Computed values

Within a search for hops corrected in HSE06 (with a learned potential, which alone relaxed some or all structures), WMoO₆ (P2₁/c, no. 14) (remark: here with no correction for the supercell's size) is found to have an O vacancy migration barrier along the lowest-energy path (HSE06) of 0.63 eV.
Within HSE06 (on a learned potential's structures, which DFT didn't relax again where its forces were small, with any size correction from that potential's own relaxations, and in HSE06's lattice), AlCrO₃ (R3c, no. 161) (remark: here with no correction for the supercell's size) is found to have an O vacancy migration barrier along the lowest-energy path (HSE06) of 1.28 eV.
Within HSE06 (on a learned potential's structures, which DFT didn't relax again where its forces were small, with any size correction from that potential's own relaxations, and in HSE06's lattice), Li₄ZnTeO₆ (Fdd2, no. 43) (remark: here with no correction for the supercell's size) is found to have an O vacancy migration barrier along the lowest-energy path (HSE06) of 2.19 eV.
molybdic anhydride (MoO₃) (I23, no. 197) (ion: O, by: vacancy, directions: 1) was studied in HSE06 (on a learned potential's structures, which DFT didn't relax again where its forces were small, with any size correction from that potential's own relaxations, and in HSE06's lattice), where its O vacancy migration barrier along the lowest-energy path (HSE06) equals 0.13 eV.
Cr₂WO₆ (P-31m, no. 162) (ion: O, by: vacancy, directions: 1) was studied in a search for hops corrected in HSE06 (with a learned potential, which alone relaxed some or all structures) (remark: here with no correction for the supercell's size), where its O vacancy migration barrier along the lowest-energy path (HSE06) equals 1.84 eV.
KYMnWO₆ (P2₁, no. 4) was studied in HSE06 (on a learned potential's structures, which DFT didn't relax again where its forces were small, with any size correction from that potential's own relaxations, and in HSE06's lattice) (remark: here with no correction for the supercell's size), where its O vacancy migration barrier along the lowest-energy path (HSE06) equals 0.98 eV.
Within a search for hops corrected in HSE06 (with a learned potential, which alone relaxed some or all structures), lithium metatantalate (LiTaO₃) (Pnma, no. 62) (remark: here with no correction for the supercell's size) is found to have an O vacancy migration barrier along the lowest-energy path (HSE06) of 0.26 eV.
Mg₃WO₆ (Ia-3, no. 206) (ion: O, by: vacancy, directions: 1) was studied in a search for hops corrected in HSE06 (with a learned potential, which alone relaxed some or all structures), where its O vacancy migration barrier along the lowest-energy path (HSE06) equals 1.06 eV.